Computed values

| Compound | Space group | Case | Functional | Result |
|---|---|---|---|---|
| BaAu3Zn2 | P6/mmm, #191 | - | DFT (r2SCAN) | density 11.23 g/cm³; energy above competing phases 76 meV/atom; cohesive energy 3.04 eV/atom; states at Fermi level 0.39 per eV per atom |
| Mg4CdS5 | I-4m2, #119 | - | hybrid DFT (HSE06) | theoretical band gap 3.73 eV |
| Mn3SnH | Pm-3m | (100) surface | DFT (r2SCAN) | surface energy 1.29 J/m2 |
| FeGeSi30 | P1, #1 | - | DFT (r2SCAN) | energy of formation 0.08 eV/atom |
| HoCoGe3 | I4mm | - | anisotropic Eliashberg theory in r²SCAN | superconducting temperature by anisotropic Eliashberg theory in r2SCAN 0.0 K |
| TiSnO4 | Cmm2 | - | r²SCAN+rVV10 | binding energy of the lowest exciton with the ions' screening 0.0346 eV; radius of the lowest exciton with the ions' screening 7.2 Å; share by which the ions weaken the binding of the lowest exciton, be it direct or indirect 87 %; phonon energy under which nine tenths of the ions' screening lies 100 meV |
| Sc2GeTe4 | R-3m, #166 | - | r²SCANh | volume 30.0 Å³/atom |
| KCu4Se3 | P4/mmm | - | DFT (r2SCAN) | product of λ and the phonons' mean square energy in r2SCAN, with any correction for spin-orbit coupling 35 meV²; logarithmic mean energy of the phonons that couple 6.91 meV |